Q: What does LDA give for the tetragonal TiIrO4 (110) surface (No. 109) (9.3 Å slab)?
A: The ionization energy is 6.90 eV.

Q: What does r2SCAN+D3(BJ) give for a freestanding sheet of monoclinic WMo2S3Te3 (No. 8) (1L) (remark: doubtful)?
A: The ionization energy is 5.99 eV.

Q: What does PBEsol give for the orthorhombic MgCdS2 (010) surface (No. 59) (15.9 Å slab)?
A: The ionization energy is 5.29 eV.

Task: estimate the HSE06 result for a freestanding sheet of HfZrS2Se2.
Answer: ionization energy 6.55 eV

Q: What does MS0 give for the (010) surface of SnGe5 (P21/m) (8.2 Å film, hydrogen-capped)?
A: The ionization energy is 4.65 eV.

Task: estimate the MS1 result for the monoclinic Ca2ScBiO6 (010) surface (No. 14) (8.6 Å slab).
Answer: ionization energy 6.07 eV

Q: What does PBEsol give for the trigonal MgHgTe2 (11-20) surface (No. 156) (4.6 Å slab)?
A: The ionization energy is 5.61 eV.

Q: What does PBEsol give for the (110) surface of Cs2Sb (Pnma) (8.8 Å film)?
A: The ionization energy is 1.53 eV.